neutral F atom interacting with a neutral K atom in vacuum, lowest state found, referenced to the free atoms by scalar-relativistic ωB97M-V (remark: not checked against measurements) → interatomic potential energy U(r) at r = 1.5 Å 0.397 eV, interatomic potential energy U(r) at r = 1.6 Å -1.720 eV, interatomic potential energy U(r) at r = 1.8 Å -4.082 eV
neutral Cd atom interacting with a neutral Cs atom in vacuum, lowest state found, referenced to the free atoms by scalar-relativistic ωB97M-V (remark: not checked against measurements) → interatomic potential energy U(r) at r = 3.75 Å -0.012 eV
an isolated pair of neutral Ca and Ba atoms, lowest electronic state found, relative to the separate atoms by scalar-relativistic PBE0 (remark: not checked against measurements) → interatomic potential energy U(r) at r = 0.25 Å 11259.4 eV, interatomic potential energy U(r) at r = 0.3 Å 7249.0 eV, interatomic potential energy U(r) at r = 0.35 Å 4895.6 eV, interatomic potential energy U(r) at r = 0.4 Å 3451.7 eV, interatomic potential energy U(r) at r = 0.45 Å 2519.9 eV, interatomic potential energy U(r) at r = 0.5 Å 1874.1 eV
neutral He atom interacting with a neutral Zn atom in vacuum, lowest state found, referenced to the free atoms by scalar-relativistic ωB97M-V (remark: not checked against measurements) → interatomic potential energy U(r) at r = 0.6 Å 79.89 eV, interatomic potential energy U(r) at r = 0.7 Å 49.10 eV, interatomic potential energy U(r) at r = 0.8 Å 30.60 eV, interatomic potential energy U(r) at r = 0.9 Å 19.40 eV, interatomic potential energy U(r) at r = 1 Å 12.61 eV, interatomic potential energy U(r) at r = 1.1 Å 8.450 eV